Calculated properties

Compound  Symmetry  Functional  Remark  Result  measured
rutile WO2  P4_2/mnm, tetragonal  LDA  doubtful: it includes the strain energy of another functional's geometry  E_f -2.29 eV per atom  WO2 (P21/c): formation enthalpy = -1.94 eV/atom
TiNi3SiGe  P-6m2, hexagonal  mBEEF  -  calculated energy band gap 0.00 eV  -